F-43m 3C-SiC with Ti impurities filling 6.25% of the C sites (N_Ti = 3.0×10²¹ cm⁻³) (periodic doping, neutral charge state, lattice vectors held at pristine r2SCAN values, 3m symmetry at the dopant, SOC off) was studied in TASK on r²SCAN geometries (remark: not checked against measurements; the valence band edge is ill-defined), where its calculated mean energy of the Ti d level in the gap (above the valence band edge) equals 1.38 eV, its calculated bottom of the Ti d level in the gap (above the valence band edge) equals 0.850 eV, its calculated top of the Ti d level in the gap (above the valence band edge) equals 2.15 eV, its filling of the Ti d level in the gap equals 100 % and its share on Ti of the Ti d level in the gap equals 46 %.